DFT results

When the (v_Al–Mg_Al) defect complex in wurtzite aluminum nitride in P6₃mc (charge 0, spin 1, about Cs symmetry, nucleus: Mg with 4 N at 2.01 to 2.06 Å, part of the defect, 3.11 Å from the atom with the most spin) is calculated with HSE06 (remark: the ground state is unsure; may be spin-contaminated), the ²⁵Mg NQCC is 5.68 MHz, the asymmetry of the EFG tensor is 0.38, the Voronoi spin population of the atom is -0.002 electrons, the PAW-sphere s spin population of the atom is 0.001 electrons, the integrated p spin density inside the atomic PAW sphere is 0.001 electrons and the d-projected spin magnetization within the atom's PAW sphere is -0.002 electrons.